Simulation summary

crystal & space group & theory & E_f [eV atom⁻¹] \\
\hline
DyB3O6 & No. 1 & r2SCAN+rVV10 & -2.97 \\